{"compound": "gaseous Mg(SiMe3)2", "system": "name: bis(trimethylsilyl)magnesium", "method": "binary-encounter-Bethe (BEB) theory on G0W0 levels//ωB97X-D3(BJ)", "remark": "not checked against measurements", "electron-impact total ionization cross section (TICS) at 8 eV [Å²]": 0.210, "electron-impact total ionization cross section (TICS) at 10 eV [Å²]": 1.20, "electron-impact total ionization cross section (TICS) at 12 eV [Å²]": 3.13, "electron-impact total ionization cross section (TICS) at 15 eV [Å²]": 7.01, "electron-impact total ionization cross section (TICS) at 20 eV [Å²]": 14.8, "electron-impact total ionization cross section (TICS) at 30 eV [Å²]": 24.6}
{"compound": "gaseous dmamp", "system": "name: 1-dimethylamino-2-methyl-2-propoxyl radical", "method": "binary-encounter-Bethe (BEB) theory on Hartree-Fock orbitals with an ωB97M-V threshold", "remark": "not checked against measurements", "electron-impact total ionization cross section (TICS) at 8 eV [Å²]": 0.00940, "electron-impact total ionization cross section (TICS) at 10 eV [Å²]": 0.300, "electron-impact total ionization cross section (TICS) at 12 eV [Å²]": 0.732, "electron-impact total ionization cross section (TICS) at 15 eV [Å²]": 1.80}
{"compound": "gaseous NbF", "system": "name: niobium monofluoride", "method": "binary-encounter-Bethe (BEB) theory on G0W0 levels//ωB97X-D3(BJ)", "remark": "not checked against measurements", "electron-impact total ionization cross section (TICS) at 8 eV [Å²]": 0.191, "electron-impact total ionization cross section (TICS) at 10 eV [Å²]": 1.18, "electron-impact total ionization cross section (TICS) at 12 eV [Å²]": 2.06, "electron-impact total ionization cross section (TICS) at 15 eV [Å²]": 3.15, "electron-impact total ionization cross section (TICS) at 20 eV [Å²]": 4.72, "electron-impact total ionization cross section (TICS) at 30 eV [Å²]": 6.43}
{"compound": "gaseous HfMe3", "system": "name: trimethylhafnium", "method": "binary-encounter-Bethe (BEB) theory on G0W0 levels//ωB97X-D3(BJ)", "remark": "not checked against measurements", "electron-impact total ionization cross section (TICS) at 8 eV [Å²]": 0.333, "electron-impact total ionization cross section (TICS) at 10 eV [Å²]": 0.881, "electron-impact total ionization cross section (TICS) at 12 eV [Å²]": 1.97, "electron-impact total ionization cross section (TICS) at 15 eV [Å²]": 4.08, "electron-impact total ionization cross section (TICS) at 20 eV [Å²]": 7.87, "electron-impact total ionization cross section (TICS) at 30 eV [Å²]": 12.6}
{"compound": "gaseous CoCp(PH3)", "system": "name: (cyclopentadienyl)(phosphine)cobalt", "method": "binary-encounter-Bethe (BEB) theory on G0W0 levels//ωB97X-D3(BJ)", "remark": "not checked against measurements", "electron-impact total ionization cross section (TICS) at 8 eV [Å²]": 0.295, "electron-impact total ionization cross section (TICS) at 10 eV [Å²]": 1.21, "electron-impact total ionization cross section (TICS) at 12 eV [Å²]": 2.25, "electron-impact total ionization cross section (TICS) at 15 eV [Å²]": 4.56, "electron-impact total ionization cross section (TICS) at 20 eV [Å²]": 8.97, "electron-impact total ionization cross section (TICS) at 30 eV [Å²]": 15.4}
{"compound": "gaseous VH", "system": "name: vanadium monohydride", "method": "binary-encounter-Bethe (BEB) theory on G0W0 levels//ωB97X-D3(BJ)", "remark": "not checked against measurements", "electron-impact total ionization cross section (TICS) at 8 eV [Å²]": 0.154, "electron-impact total ionization cross section (TICS) at 10 eV [Å²]": 0.709, "electron-impact total ionization cross section (TICS) at 12 eV [Å²]": 1.54, "electron-impact total ionization cross section (TICS) at 15 eV [Å²]": 2.59, "electron-impact total ionization cross section (TICS) at 20 eV [Å²]": 3.81, "electron-impact total ionization cross section (TICS) at 30 eV [Å²]": 5.04}
{"compound": "gaseous Bi(SH)2", "system": "name: bis(sulfanyl)bismuth", "method": "binary-encounter-Bethe (BEB) theory on G0W0 levels//ωB97X-D3(BJ)", "remark": "not checked against measurements", "electron-impact total ionization cross section (TICS) at 8 eV [Å²]": 0.0449, "electron-impact total ionization cross section (TICS) at 10 eV [Å²]": 0.557, "electron-impact total ionization cross section (TICS) at 12 eV [Å²]": 2.03, "electron-impact total ionization cross section (TICS) at 15 eV [Å²]": 4.54, "electron-impact total ionization cross section (TICS) at 20 eV [Å²]": 8.03, "electron-impact total ionization cross section (TICS) at 30 eV [Å²]": 12.1}